## bare amorphous Al2O3, reaction Al* + BF3(g) → [1 B in Al's place]* + AlF3(g) at a top Al atom (originally bonded to 3 O), 1.11 nm² cell
r2SCAN+rVV10 results
remark: not checked against measurements; one patch of a glass that a learned potential made
calculated reaction energy of the conversion reaction: -0.17 eV

## m-HfO2(-111), clean surface, reaction Hf* + WCl6(g) → [1 W in Hf's place, with 2 Cl adsorbed]* + HfCl4(g) at a top Hf atom (originally bonded to 6 O), 1.31 nm² surface cell
rev-vdW-DF2//r2SCAN+rVV10 results
remark: not checked against measurements
calculated reaction energy of the conversion reaction: -1.79 eV